Computed values

## (10-11)-oriented Eu₂O₂S surface [P-3m1], 8.9 Å film
DFT-HSE06 results
net moment: 2.4 μB per atom

## TiNiP [Pnma], Pt substituting for Ni, 1 in 8
DFT-r2SCAN results
substitution energy: 0.5 eV

## (10-10)-oriented WCo surface [R-3m], 6.2 Å film
DFT-PBEsol results
density of states within about 0.2 eV of the Fermi level: 1.296 states/eV per atom
largest spin moment on one atom: 0.747 μB

## V7Ge [I4/mmm]
PET-MAD-S 1.6 (machine-learned potential) results
bulk modulus: 170 GPa

## MgAg₂GeSe₄ [C2]
DFT-PBEsol results
volume: 25 Å³ per atom

## Bi₂Sb₂Se₃Te₃, neutral antisite Sb on the Te sublattice (6-fold site) in a sheet, 20-atom cell
HISS results
computed widest gap near the Fermi level: 0.457 eV
computed gap between filled and empty levels: 0.457 eV
net spin moment of the cell: 1 μB
largest spin moment on one atom: 0.245 μB

## Na₂PtTe₂ [Cmc2₁], I at the Te position (5-fold site), 1 in 12
DFT-HSE06 results
remark: doubtful: it includes the strain energy of another functional's geometry
substitution energy: 0.9 eV

## (100)-oriented ordered Mg₀.₂Cd₀.₈O surface [I-4], 3.9 Å film
DFT-HSE06 results
computed smallest direct gap: 1.978 eV